{"compound": "tetragonal ThCu2Sn2 intermetallic", "space_group": "P4/nmm", "method": "r²SCAN+rVV10", "formation energy from the elements [eV/atom]": -0.40}
{"compound": "trigonal AlS3O9Cl3", "space_group": "P-3", "method": "optB86b-vdW", "formation energy from the elements [eV/atom]": -1.39}
{"compound": "orthorhombic cesium gallium arsenide (Cs7GaAs2)", "space_group": "Immm", "method": "r²SCAN, from the Fermi surface", "average plasma frequency ω_p [eV]": 1.57}
{"compound": "monoclinic lanthanum beryllium oxide (La2Be2O5)", "space_group": "C2/c", "method": "HSE06", "calculated band gap [eV]": 5.67}